Computed values

tetragonal Ac4SbTe7 (P-4m2) / r2SCAN+rVV10 / density 7.78 g/cm3 / energy relative to competing phases 7 meV per atom / crystal binding energy relative to isolated atoms 4.61 eV/atom / DOS at EF 0.15 per eV per atom
δ-Pd2Al3 / rev-vdW-DF2 / density 6.08 g/cm3 / DOS at EF 0.24 per eV per atom; vs measured: density = 6.132 g/cm³ (X-ray)
BaHgSnS4 (Ama2) / r2SCAN+rVV10 / density 4.97 g/cm3 / energy relative to competing phases 4 meV per atom / crystal binding energy relative to isolated atoms 3.72 eV/atom; vs measured: BaHgSnS4 (phase not stated): density = 4.96 g/cm³ (orthorhombic, experimental density)
orthorhombic niobium phosphide NbP3 (Pnma) / r²SCAN / density 4.71 g/cm3 / energy relative to competing phases 53 meV per atom / crystal binding energy relative to isolated atoms 4.67 eV/atom / DOS at EF 0.29 per eV per atom
kesterite-type Cu2ZnGeS4 / r2SCAN+rVV10 / density 4.46 g/cm3 / energy relative to competing phases -7 meV per atom / crystal binding energy relative to isolated atoms 3.86 eV/atom; vs measured: Cu2ZnGeS4 (orthorhombic, Pmn21): density = 4.34 g/cm³ (experimental density)
monoclinic Na2AlBS4 (C2) / r2SCAN+rVV10 / density 2.29 g/cm3 / crystal binding energy relative to isolated atoms 4.19 eV/atom
monoclinic Pb2GeCl6 (P21/c) / r2SCAN+rVV10 / density 5.01 g/cm3 / energy relative to competing phases 29 meV per atom / crystal binding energy relative to isolated atoms 3.28 eV/atom
hexagonal lead fluoride PbF2 (P-62c) / r²SCAN / density 8.49 g/cm3 / energy relative to competing phases 5 meV per atom / crystal binding energy relative to isolated atoms 4.08 eV/atom; vs measured: PbF2 (phase not stated): density = 8.44 g/cm³ (298 K), cohesive energy = 3.51 eV per atom (heats of formation)
hexagonal Sc-Re-Al compound Sc2Re3Al (P63/mmc) / r²SCAN / density 10.97 g/cm3 / energy relative to competing phases -5 meV per atom / crystal binding energy relative to isolated atoms 6.15 eV/atom / DOS at EF 0.62 per eV per atom
hexagonal radium barium nickel oxide RaBaNi2O6 (P63/mmc) / r2SCAN+U / density 7.37 g/cm3 / energy relative to competing phases 169 meV per atom / DOS at EF 0.21 per eV per atom
cubic barium calcium zirconium oxide BaCa3Zr4O12 (Im-3) / r²SCAN / density 5.01 g/cm3 / crystal binding energy relative to isolated atoms 6.83 eV/atom
tetragonal BaMgSbH (P4/nmm) / r²SCAN / density 4.56 g/cm3 / crystal binding energy relative to isolated atoms 3.04 eV/atom
cubic lithium beryllium antimonide LiBeSb (F-43m) / r²SCAN / density 4.50 g/cm3 / energy relative to competing phases -9 meV per atom / crystal binding energy relative to isolated atoms 2.98 eV/atom
tetragonal NaHF2 (I4/mcm) / r²SCAN / density 2.70 g/cm3 / energy relative to competing phases 18 meV per atom / crystal binding energy relative to isolated atoms 3.66 eV/atom; vs measured: NaHF2 (R-3m): density = 2.14 g/cm³
tetragonal barium zinc fluoride Ba2ZnF6 (I4/mmm) / r2SCAN+rVV10 / density 5.67 g/cm3 / crystal binding energy relative to isolated atoms 4.99 eV/atom
orthorhombic calcium nickel nitride Ca3NiN (Cmcm) / r²SCAN / density 3.05 g/cm3 / energy relative to competing phases 213 meV per atom / crystal binding energy relative to isolated atoms 3.51 eV/atom / DOS at EF 0.41 per eV per atom
TiAl3-type TaPt3 / r2SCAN+rVV10 / density 20.61 g/cm3 / energy relative to competing phases 11 meV per atom / crystal binding energy relative to isolated atoms 7.44 eV/atom / DOS at EF 0.35 per eV per atom
tetragonal rubidium gold oxide Rb4Au2O (I4/mmm) / r²SCAN / density 4.76 g/cm3 / energy relative to competing phases 19 meV per atom
BaN2 (C2/m) / r2SCAN+D3 / density 4.78 g/cm3 / energy relative to competing phases 56 meV per atom
CaPdGeSi2 (I4mm) / GGA-PBEsol / density 5.06 g/cm3 / DOS at EF 0.30 per eV per atom
half-Heusler LiMgSb / r²SCAN / density 3.48 g/cm3 / energy relative to competing phases -85 meV per atom / crystal binding energy relative to isolated atoms 2.64 eV/atom
tetragonal strontium nickel phosphide SrNi2P2 (P4/mmm) / r²SCAN / density 5.30 g/cm3 / crystal binding energy relative to isolated atoms 4.38 eV/atom / DOS at EF 0.753 per eV per atom
monoclinic Na2GeSeCl2 (P21/m) / r2SCAN+rVV10 / density 3.29 g/cm3 / energy relative to competing phases 37 meV per atom / crystal binding energy relative to isolated atoms 3.42 eV/atom
hexagonal ArHfCl3 (P63/mmc) / r2SCAN+rVV10 / density 3.94 g/cm3 / energy relative to competing phases 35 meV per atom / crystal binding energy relative to isolated atoms 3.76 eV/atom / DOS at EF 0.05 per eV per atom
cubic Cs2Rb2(N3)3Cl (Pn-3) / r²SCAN / density 3.17 g/cm3 / energy relative to competing phases 23 meV per atom / crystal binding energy relative to isolated atoms 3.83 eV/atom
zircon-type ScPO4 (I41/amd) / r2SCAN+rVV10 / density 3.72 g/cm3 / energy relative to competing phases -175 meV per atom / crystal binding energy relative to isolated atoms 6.42 eV/atom; vs measured: density = 3.7 g/cm³ (tetragonal)
PtAlSi (Pnma) / r²SCAN / density 8.51 g/cm3 / crystal binding energy relative to isolated atoms 5.44 eV/atom / DOS at EF 0.293 per eV per atom
tetragonal zirconium arsenide ZrAs2 (I4/mmm) / r²SCAN / density 6.87 g/cm3 / energy relative to competing phases 89 meV per atom / crystal binding energy relative to isolated atoms 4.68 eV/atom / DOS at EF 0.27 per eV per atom
tetragonal rubidium sodium lutetium fluoride RbNa2LuF6 (P42) / r²SCAN / density 4.51 g/cm3 / crystal binding energy relative to isolated atoms 4.77 eV/atom
BaCu2Sb2 (I4/mmm) / r2SCAN+rVV10 / density 7.23 g/cm3 / energy relative to competing phases 7 meV per atom / crystal binding energy relative to isolated atoms 3.77 eV/atom / DOS at EF 0.23 per eV per atom
Cs2Na2ZrTe4 (C222) / r2SCAN+rVV10 / density 3.95 g/cm3 / energy relative to competing phases 32 meV per atom / crystal binding energy relative to isolated atoms 3.39 eV/atom
tetragonal barium palladium phosphide BaPd2P2 (P4/mmm) / r²SCAN / density 6.53 g/cm3 / crystal binding energy relative to isolated atoms 4.31 eV/atom / DOS at EF 0.20 per eV per atom